First-principles data

* Ge4 Pd3 Rh1 Y2 (P4̄m2, No. 115), neutral Pd on the Ge site (Pd_Ge) (site 2 of 3), 40-atom cell: r²SCAN+D3(BJ)-ATM near-Fermi-level density of states (DOS, window half-width ≈ 0.4 eV) 0.470 states/eV per atom